DFT results

* N3Nb4 (space group #139), interstitial vanadium diffusion: PBEsol on r2SCAN geometries (remark: not checked against measurements) migration energy for three-dimensional diffusion 2.81 eV, transition-state solution energy of V, highest saddle, vs. elemental bulk V 7.82 eV
* diffusion of the Sc self-interstitial along the Σ3 (112)[1-10] symmetric tilt grain boundary in L12 Al3Sc: RPBE (remark: not checked against measurements; a path might leave an antisite behind; may depend on the cell's width) migration barrier Em, [11-1] direction 2.58 eV
* purple gold (space group #225), vacancy-mediated migration of Ga, occupying the Al lattice site, associated with a missing Al atom: PBEsol on r2SCAN geometries (remark: not checked against measurements; activation energies built on it missed their lab check) migration energy for three-dimensional diffusion 0.97 eV, peak energy of the highest impurity–vacancy exchange step, measured from the most strongly bound impurity–vacancy pair 0.76 eV
* N5Ta4 (space group #87), Na_i diffusion: r²SCAN (remark: not checked against measurements; a lower path may be missing) activation energy for migration in the [001] direction 5.35 eV, Em (3D), upper bound 5.63 eV, transition-state solution energy of Na, highest saddle, vs. elemental bulk Na 5.79 eV
* θ-TaN (space group P-6m2), Au migration by the vacancy mechanism, path: the lowest for long-range travel within one plane, on Ta's site, paired with a vacancy of Ta: PBEsol (remark: not checked against measurements) migration barrier Em 2.93 eV
* titanium silicocarbide (space group #194), Ag_i diffusion: optB86b-vdW on r2SCAN geometries (remark: not checked against measurements) Em in the (001) plane 0.07 eV, transition-state solution energy of Ag, highest saddle, vs. elemental bulk Ag 2.37 eV
* diffusion of the pair of substitutional Cl and a vacancy on Ti sites along the (011) twin boundary in C54 TiSi2, with a the shortest axis and c the longest: PBEsol (remark: not checked against measurements; the defect's lowest form includes an antisite, and might come apart) migration barrier Em, [01-1] direction 3.18 eV
* AlIr (space group #221), vacancy-mediated migration of Mg, occupying the Al lattice site, associated with a missing Al atom: PBEsol on r2SCAN geometries (remark: not checked against measurements; activation energies built on it missed their lab check) migration energy for three-dimensional diffusion 2.66 eV, peak energy of the highest impurity–vacancy exchange step, measured from the most strongly bound impurity–vacancy pair 2.66 eV
* AlOs (space group #221), vacancy-mediated migration of Zn, occupying the Al lattice site, associated with a missing Al atom: RPBE on r2SCAN geometries (remark: not checked against measurements; an upper bound; activation energies built on it missed their lab check) migration energy for three-dimensional diffusion 3.65 eV, peak energy of the highest impurity–vacancy exchange step, measured from the most strongly bound impurity–vacancy pair 2.05 eV
* rutile GeO2 (space group P42/mnm), S migration by the interstitial mechanism, path: the lowest for long-range travel along one line, charge 0: r²SCAN (remark: not checked against measurements) migration barrier Em 0.80 eV
* diffusion of the substitutional W–V_Rh complex along the [1-10]-axis Σ3 (111) symmetric tilt grain boundary of RhAl (CsCl type): PBEsol (remark: not checked against measurements; a path might leave an antisite behind) migration barrier Em, [1-10] direction 2.66 eV, migration barrier Em, [11-2] direction 2.66 eV, excess migration barrier over bulk for the easiest direction -1.08 eV, migration barrier in the easiest direction minus the bulk's, plus the segregation energy -1.95 eV
* AlSc (space group #221), vacancy-mediated migration of Cu, occupying the Al lattice site, associated with a missing Al atom: r²SCAN (remark: not checked against measurements; the whole cell distorts, so it may depend on the cell's size; activation energies built on it missed their lab check) migration energy for three-dimensional diffusion 2.64 eV, peak energy of the highest impurity–vacancy exchange step, measured from the most strongly bound impurity–vacancy pair 2.64 eV
* titanium mononitride (space group #225), Sb_i diffusion: optB86b-vdW on r2SCAN geometries (remark: not checked against measurements) migration energy for three-dimensional diffusion 2.64 eV, transition-state solution energy of Sb, highest saddle, vs. elemental bulk Sb 16.77 eV, energy of the true interstitial relative to the lowest-energy configuration, in which it occupies a host site 1.75 eV, diffusion barrier between interstitial sites, excluding paths that rest on a host atom's site 1.12 eV
* tantalum disilicide (space group #180), vacancy-mediated migration of Nb, occupying the Ta lattice site, associated with a missing Ta atom: r²SCAN (remark: not checked against measurements; an upper bound; activation energies built on it missed their lab check) activation energy for migration in the [001] direction 5.68 eV, Em (3D), upper bound 5.70 eV, peak energy of the highest impurity–vacancy exchange step, measured from the most strongly bound impurity–vacancy pair 5.43 eV
* RuAl (space group Pm-3m), Hf migration by the vacancy mechanism, on Al's site, paired with a vacancy of Al: optB86b-vdW on r2SCAN geometries (remark: not checked against measurements; a structure wasn't relaxed in its final electronic state; activation energies built on it missed their lab check) migration energy for three-dimensional diffusion 3.29 eV, peak energy of the highest impurity–vacancy exchange step, measured from the most strongly bound impurity–vacancy pair 3.29 eV
* iridium dioxide (space group #136), vacancy-mediated migration of Zn, occupying the Ir lattice site, associated with a missing Ir atom: PBEsol on r2SCAN geometries (remark: not checked against measurements; a structure wasn't relaxed in its final electronic state; activation energies built on it missed their lab check) activation energy for migration in the [1-10] direction 4.13 eV, upper bound on the migration barrier within the (110) plane 4.83 eV, Em (3D), upper bound 5.01 eV, peak energy of the highest impurity–vacancy exchange step, measured from the most strongly bound impurity–vacancy pair 2.08 eV
* diniobium nitride (space group #162), Au_i diffusion: optB86b-vdW on r2SCAN geometries (remark: not checked against measurements; a lower, disordered structure isn't counted) Em in the (001) plane 1.01 eV, Em (3D), upper bound 2.40 eV, transition-state solution energy of Au, highest saddle, vs. elemental bulk Au 7.46 eV
* tantalum diboride (space group #191), vacancy-mediated migration of Y, occupying the Ta lattice site, associated with a missing Ta atom: PBEsol on r2SCAN geometries (remark: not checked against measurements; activation energies built on it missed their lab check) Em in the (001) plane 6.55 eV, Em (3D), upper bound 10.41 eV, peak energy of the highest impurity–vacancy exchange step, measured from the most strongly bound impurity–vacancy pair 5.88 eV
* dinickel silicide (space group #62), vacancy-mediated migration of vanadium, Ni-substitutional, in a pair with V_Ni, axes chosen so that c > a > b: optB86b-vdW on r2SCAN geometries (remark: not checked against measurements; activation energies built on it missed their lab check) activation energy for migration in the [010] direction 1.59 eV, Em (3D), upper bound 1.92 eV, peak energy of the highest impurity–vacancy exchange step, measured from the most strongly bound impurity–vacancy pair 1.30 eV
* molybdenum (space group #229), vacancy-mediated migration of Y, occupying the Mo lattice site, associated with a missing Mo atom: optB86b-vdW on r2SCAN geometries (remark: not checked against measurements) migration energy for three-dimensional diffusion 1.52 eV, peak energy of the highest impurity–vacancy exchange step, measured from the most strongly bound impurity–vacancy pair 0.31 eV, solute–vacancy binding enthalpy at 0 K (positive when the pair is bound) 0.54 eV
* molybdenum monocarbide (space group #187), vacancy-mediated migration of Ag, occupying the C lattice site, associated with a missing C atom: HSE06 on r2SCAN geometries (remark: not checked against measurements; an upper bound; a hybrid on so coarse a k-mesh is unreliable in a metal; activation energies built on it missed their lab check) Em in the (001) plane 3.12 eV
* ZrSiO4 (space group I41/amd), Ca migration by the interstitial mechanism, path: the lowest for long-range travel along one line, charge +2: r²SCAN (remark: not checked against measurements) migration barrier Em 0.07 eV, migration volume (positive if pressure raises the barrier) -0.5 Å^3, ∂Em/∂ε_biax in the (001) plane, tensile strain positive -5 meV/%, slope of the hopping barrier versus tensile strain for uniaxial loading along [100] -2 meV/%
* dimolybdenum carbide (space group #60), vacancy-mediated migration of Mg, replacing molybdenum, paired with a molybdenum vacancy, with a < c < b: optB86b-vdW on r2SCAN geometries (remark: not checked against measurements; activation energies built on it missed their lab check) Em in the (010) plane 2.83 eV, Em (3D), upper bound 2.84 eV, peak energy of the highest impurity–vacancy exchange step, measured from the most strongly bound impurity–vacancy pair 1.05 eV
* niobium metal (space group #229), vacancy-mediated migration of Li, occupying the Nb lattice site, associated with a missing Nb atom: PBEsol on r2SCAN geometries (remark: not checked against measurements) migration energy for three-dimensional diffusion 0.62 eV, peak energy of the highest impurity–vacancy exchange step, measured from the most strongly bound impurity–vacancy pair 0.32 eV, solute–vacancy binding enthalpy at 0 K (positive when the pair is bound) 0.23 eV
* sinoite (disilicon dinitride oxide), Pd_i diffusion, path: the lowest for long-range travel along one line, charge 0: DD-r2SCAN (remark: not checked against measurements) migration barrier Em 0.46 eV, migration volume (positive if pressure raises the barrier) 4.2 Å^3, ∂Em/∂ε_biax in the (001) plane, tensile strain positive -97 meV/%, slope of the hopping barrier versus tensile strain for uniaxial loading along [100] -13 meV/%
* niobium mononitride (space group #187), vacancy-mediated migration of Be, occupying the Nb lattice site, associated with a missing Nb atom: PBEsol on r2SCAN geometries (remark: not checked against measurements; activation energies built on it missed their lab check) Em in the (001) plane 2.77 eV, Em (3D), upper bound 2.95 eV, peak energy of the highest impurity–vacancy exchange step, measured from the most strongly bound impurity–vacancy pair 0.74 eV
* AlCTa2 (space group #194), Nb_i diffusion: r²SCAN (remark: not checked against measurements) Em in the (001) plane 1.43 eV, Em (3D), upper bound 7.10 eV, transition-state solution energy of Nb, highest saddle, vs. elemental bulk Nb 4.14 eV
* zirconium monocarbide (space group #225), In_i diffusion: RPBE on r2SCAN geometries (remark: not checked against measurements) migration energy for three-dimensional diffusion 3.31 eV, transition-state solution energy of In, highest saddle, vs. elemental bulk In 11.59 eV, energy of the true interstitial relative to the lowest-energy configuration, in which it occupies a host site 1.96 eV, diffusion barrier between interstitial sites, excluding paths that rest on a host atom's site 1.35 eV
* MoN (space group Pnma), Ge migration by the interstitial mechanism, axes b < c < a: r²SCAN (remark: not checked against measurements; the perfect host can distort, which makes this less sure) activation energy for migration in the [010] direction 2.91 eV, Em in the (100) plane 2.95 eV, Em (3D), upper bound 3.37 eV, transition-state solution energy of Ge, highest saddle, vs. elemental bulk Ge 10.35 eV, energy of the true interstitial relative to the lowest-energy configuration, in which it occupies a host site 1.82 eV, diffusion barrier between interstitial sites, excluding paths that rest on a host atom's site 3.35 eV
* cubic boron nitride, As_i diffusion, path: the lowest for long-range travel, charge -1: HSE06 (remark: not checked against measurements) migration barrier Em 6.90 eV
* RhSi (space group Pnma), Ti migration by the vacancy mechanism, on Rh's site, paired with a vacancy of Rh, axes b < a < c: PBEsol on r2SCAN geometries (remark: not checked against measurements; an upper bound; activation energies built on it missed their lab check) activation energy for migration in the [010] direction 3.05 eV, upper bound on the migration barrier within the (001) plane 3.05 eV, Em (3D), upper bound 3.26 eV, peak energy of the highest impurity–vacancy exchange step, measured from the most strongly bound impurity–vacancy pair 3.19 eV
* Ag (space group Fm-3m), V migration by the vacancy mechanism, path: the lowest for long-range travel, on Ag's site, paired with a vacancy of Ag: r²SCAN migration barrier Em 0.71 eV